crystal & case & theory & remark & number of broken back bonds in the cell \\
\hline
S-covered RuAl(110) at a coverage of 12.0 S atoms/nm², starting from the clean surface & 1.00 nm² slab cell & r2SCAN+rVV10 & a rebuilt layer, which a real surface needn't reach; r2SCAN+rVV10's magnetism here may be an artefact & 14 \\
originally adsorbate-free amorphous InGaZnO$_{4}$ following oxygen-to-bromine exchange (6.0 O removed per nm², 2 Br added per O removed) & 1.16 nm² slab cell & r2SCAN+rVV10 & a rebuilt layer, which a real surface needn't reach; one patch of a glass that a learned potential made & 3 \\
amorphous SiO$_{2}$ with free OH (rearranged, 0.7 HF adsorbed per nm²) & 1.45 nm² slab cell & r2SCAN+rVV10 & a rebuilt layer, which a real surface needn't reach; one patch of a glass that a learned potential made & 1 \\
Si(100)-(2×1):H (one H on each dimer atom) with 0.8 H per nm² replaced by Cl & 1.18 nm² slab cell & r2SCAN+rVV10 & - & 0.0 \\
F-substituted m-HfO$_{2}$($\bar{1}$11), initially bare, with 10.7 O per nm² removed and 2 F added for each & 1.31 nm² slab cell & r2SCAN+rVV10 & a rebuilt layer, which a real surface needn't reach & 1 \\
copper (110) surface, bare before adsorption, with 8.4 × 10¹⁴ H atoms/cm² adsorbed & 0.72 nm² slab cell & r2SCAN+rVV10 & - & 0.0 \\
rearranged NH$_{2}$/NH-terminated amorphous Si$_{3}$N$_{4}$ after replacement of 2.6 NH$_{2}$/nm² with F & 1.16 nm² slab cell & r2SCAN+rVV10 & one patch of a glass that a learned potential made & 0.0 \\
4H-SiC(0001), with one H on each top Si atom, after adsorbing 2.0 H per nm² & 0.98 nm² slab cell & r2SCAN+rVV10 & a rebuilt layer, which a real surface needn't reach; on the hexagonally stacked one of this polytype's two terraces & 1 \\
(2×1) O/Mo(110) surface (1/2 ML O in 3-fold hollows) with an additional 10.7 adsorbed F per nm² & 1.12 nm² slab cell & r2SCAN+rVV10 & a rebuilt layer, which a real surface needn't reach & 10 \\
aluminum (100) surface, bare before adsorption, with 3.1 × 10¹⁴ F atoms/cm² adsorbed & 1.27 nm² slab cell & r2SCAN+rVV10 & a rebuilt layer, which a real surface needn't reach & 8 \\
AlN(10-10), with one F on each top Al and one H on each top N, after adsorbing 1.1 HF per nm² & 0.93 nm² slab cell & r2SCAN+rVV10 & - & 0.0 \\
O-doped monolayer MoS$_{2}$, O substituting for S at 8.6 nm⁻² & 1.40 nm² slab cell & r2SCAN+rVV10 & - & 0.0 \\
initially bare TiN(100), after replacing 11.2 N per nm² by O & 0.71 nm² cell & r2SCAN+rVV10 & the slab may be too thin & 0.0 \\
a-Al$_{2}$O$_{3}$ with surface OH (rearranged structure) after OH → Cl exchange at 1.8 sites/nm² & 1.11 nm² slab cell & r2SCAN+rVV10 & a rebuilt layer, which a real surface needn't reach; one patch of a glass that a learned potential made & 9 \\
ruthenium (0001) surface, bare before adsorption, with 1.3 × 10¹⁴ N atoms/cm² adsorbed & 0.76 nm² slab cell & r2SCAN+rVV10 & - & 0.0 \\
clean rutile SnO$_{2}$(110) surface after O → 2 Cl exchange at 7.0 O sites per nm² & 1.29 nm² slab cell & r2SCAN+rVV10 & a rebuilt layer, which a real surface needn't reach; sensitive to the slab's thickness & 1 \\